{"formula": "Al4SnSiS2", "sg": "I-4, #82", "xc": "PBEsol", "lowest optical phonon at the zone centre (negative if imaginary) [cm⁻¹]": 82.34}
{"formula": "In4As2PSb", "sg": "I-4, #82", "case": "(001) in-plane biaxial strain of -1%", "xc": "r2SCAN", "lowest optical phonon at the zone centre (negative if imaginary) [cm⁻¹]": 51.11}
{"formula": "Ba3Zn2P4", "sg": "C2/m, #12", "xc": "HISS", "lowest optical phonon at the zone centre (negative if imaginary) [cm⁻¹]": 53.73}
{"formula": "ordered LaP0.75Sb0.25", "sg": "Cmmm, #65", "xc": "r2SCAN", "lowest optical phonon at the zone centre (negative if imaginary) [cm⁻¹]": 72.55}
{"formula": "Cs2Sb2STe2Se", "sg": "P1, #1", "xc": "PBEsol", "lowest optical phonon at the zone centre (negative if imaginary) [cm⁻¹]": 15.56, "mean electronic relative permittivity": 6.846, "long-wavelength refractive index (mean over directions)": 2.616}
{"formula": "Ru2Ga3", "sg": "I4/mmm, #139", "xc": "r2SCAN", "lowest optical phonon at the zone centre (negative if imaginary) [cm⁻¹]": 109.6}
{"formula": "Li2AuCl", "sg": "Fm-3m, #225", "xc": "PBEsol", "lowest optical phonon at the zone centre (negative if imaginary) [cm⁻¹]": 14.38, "birefringence (extraordinary less ordinary index)": 0.000}
{"formula": "ordered Mg0.75Cd0.25Te", "sg": "P-4m2, #115", "xc": "HSE06", "lowest optical phonon at the zone centre (negative if imaginary) [cm⁻¹]": 38.56}
{"formula": "FrScSe2", "sg": "R-3m, #166", "case": "in the FrLuSe2 lattice", "xc": "PBEsol", "lowest optical phonon at the zone centre (negative if imaginary) [cm⁻¹]": 46.28, "mean electronic relative permittivity": 6.979, "long-wavelength refractive index (mean over directions)": 2.642, "birefringence (extraordinary less ordinary index)": -0.247}
{"formula": "Ga2AlN2As", "sg": "P3m1, #156", "case": "in the Ga2AlN2P lattice", "xc": "PBEsol", "lowest optical phonon at the zone centre (negative if imaginary) [cm⁻¹]": 58.45}
{"formula": "TiAl3-type VPd3", "case": "(001) in-plane biaxial strain of -2%", "xc": "r2SCAN", "lowest optical phonon at the zone centre (negative if imaginary) [cm⁻¹]": 142.4}
{"formula": "ordered Si0.5Ge0.125Sn0.375", "sg": "Pmm2, #25", "case": "under biaxial strain of +1.6% in the (010) plane, other dimensions fixed", "xc": "HSE06", "lowest optical phonon at the zone centre (negative if imaginary) [cm⁻¹]": 71.71}